Computed values

| Crystal | Symmetry | System | Functional | Remark | Result |
|---|---|---|---|---|---|
| Al₄Cu₂Ti | R-3m, no. 166 | - | MACE-MPA-0 (machine-learned potential) | - | V/N 15 Å³ per atom |
| AuLaSTe | R-3m, no. 166 | - | r2SCAN+D3(BJ) | - | V/N 28 Å³ per atom |
| delafossite CuO₂Y | R-3m, no. 166 | - | PBEsol | - | ΔHf -2.4 eV per atom |
| SrCaPd2In4Si2 | C2 | - | HSE06 | - | ΔHf -0.5 eV per atom |
| BrClCsO₈Rb | R3m, no. 160 | - | rMGGAC | - | calculated Eg^dir 4.940 eV |
| Hf₂MnPt₉ | P4/mmm, no. 123 | - | SevenNet-l3i5 (machine-learned potential) | without LO-TO splitting | highest optical phonon frequency at Γ 202 1/cm |
| GaBiS | C2/m | +1% biaxial strain in the (100) plane | rev-vdW-DF2 | - | strain-induced change in total energy 0.662 meV atom⁻¹; mean in-plane stress σ∥ (positive = tensile) 0.464 GPa |
| LaIrSn2 | Cmcm | on the lattice of LaIrGa2 | r²SCAN | - | near-Fermi-level density of states (DOS, window half-width ≈ 0.2 eV) 0.372 states/eV per atom |